First-principles data

When KCl (Fm-3m) is measured, the longitudinal speed of sound is 3.88 km/s (298 K), the transverse speed of sound is 2.187 km/s (rock salt, 295 K, Hill average from single-crystal elastic constants, ultrasonic pulse) and the Debye temperature is 230 K (low-temperature value). With DFT (PBEsol), we obtain for rock-salt KCl a longitudinal speed of sound in a polycrystal of 3.970 km/s, a transverse speed of sound in a polycrystal of 2.220 km/s and an elastic Debye temperature of 235.6 K.
Calculations on IrPt [P4/mmm, #123] with DFT (PBE) yield a longitudinal speed of sound in a polycrystal of 4.663 km/s, a transverse speed of sound in a polycrystal of 2.420 km/s and an elastic Debye temperature of 326.6 K.
Calculations on ordered Sc0.5Al0.5N [R-3m, #166] (+3.38% shear strain between [0001] and [11-20]) with DFT (PBEsol) yield a longitudinal speed of sound in a polycrystal of 10.22 km/s, a transverse speed of sound in a polycrystal of 6.135 km/s and an elastic Debye temperature of 946.2 K.
When unstrained BP (F-43m) is measured, the Debye temperature is 985 K. With DFT (PBEsol), we obtain for wurtzite BP (-1.2% biaxial strain in the (11-20) plane) a longitudinal speed of sound in a polycrystal of 11.53 km/s, a transverse speed of sound in a polycrystal of 7.397 km/s and an elastic Debye temperature of 1078 K.
With DFT-LDA, we obtain for TaTiRh6 [Fm-3m, #225] a longitudinal speed of sound in a polycrystal of 6.339 km/s, a transverse speed of sound in a polycrystal of 3.603 km/s and an elastic Debye temperature of 498.0 K.
Calculations on BaSr2Al3Si3H3 [R3] with DFT-LDA yield a longitudinal speed of sound in a polycrystal of 5.704 km/s, a transverse speed of sound in a polycrystal of 3.516 km/s and an elastic Debye temperature of 436.1 K.
With PET-OMAD-S (machine-learned potential), we obtain for half-Heusler YNiBi [F-43m, #216] a longitudinal speed of sound in a polycrystal of 4.180 km/s, a transverse speed of sound in a polycrystal of 2.425 km/s and an elastic Debye temperature of 286.9 K.
Calculations on CsCl-type LiPb with PET-OMAD-S (machine-learned potential) yield a longitudinal speed of sound in a polycrystal of 2.492 km/s, a transverse speed of sound in a polycrystal of 1.258 km/s and an elastic Debye temperature of 150.8 K.
With DFT (PBEsol), we obtain for antifluorite Li2O a longitudinal speed of sound in a polycrystal of 9.347 km/s, a transverse speed of sound in a polycrystal of 5.891 km/s and an elastic Debye temperature of 963.8 K.
With PET-OMAD-S (machine-learned potential), we obtain for L21 TiCu2Al a longitudinal speed of sound in a polycrystal of 5.599 km/s, a transverse speed of sound in a polycrystal of 2.820 km/s and an elastic Debye temperature of 398.2 K.
With DFT (PBEsol), we obtain for rock-salt CaTe [Fm-3m] (+2% biaxial strain in the (001) plane) a longitudinal speed of sound in a polycrystal of 3.928 km/s, a transverse speed of sound in a polycrystal of 2.340 km/s and an elastic Debye temperature of 242.4 K.
With PET-OMAD-S (machine-learned potential), we obtain for rock-salt YSb [Fm-3m, #225] a longitudinal speed of sound in a polycrystal of 4.311 km/s, a transverse speed of sound in a polycrystal of 2.408 km/s and an elastic Debye temperature of 261.1 K.